Simulation summary

| compound | system | theory | remark | result |
|---|---|---|---|---|
| melt-quenched amorphous InGaZnO4 (quench rate 3 K/ps) | In atom (bonded to 5 O; 2.83 Å from the defect) at an O vacancy holding one H (charge -1; as H on metal; the missing O was bonded to 2 Ga and 2 Zn; nearest metals Zn at 1.3 Å, Zn at 1.6 Å, Ga at 2.3 Å, In at 2.8 Å and Ga at 3.2 Å) | r2SCAN | such values missed their lab check, which had only other elements; a learned potential made the glass; it may ionize in a larger cell; metals trap two of the electrons, and in HSE06 such forms are almost never as stable as charge +1; the sign means little, as η is near 1 | C_Q(¹¹⁵In) -143 MHz; asymmetry η_Q of the quadrupole coupling tensor 0.99 |
| amorphous form of In2O3 | In atom (bonded to 5 O at 2.02 to 2.21 Å), defect-free quenched configuration #1 | r2SCAN with semicore states | such values missed their lab check, which had only other elements; a learned potential made the glass | C_Q(¹¹⁵In) 211 MHz |
| amorphous indium gallium zinc oxide with an atomic ratio of In:Ga:Zn = 3:1:1 | In atom (bonded to 5 O; 3.06 Å from the defect) at an O vacancy holding one H (charge +1; as H on metal; the missing O was bonded to 2 In and 1 Zn; nearest metals In at 1.8 Å, Zn at 1.9 Å, In at 2.1 Å, In at 3.3 Å and Zn at 3.4 Å) | LAK on r2SCAN geometries | such values missed their lab check, which had only other elements; a learned potential made the glass; includes a lasting rearrangement of the glass; the sign means little, as η is near 1 | C_Q(¹¹⁵In) -95 MHz |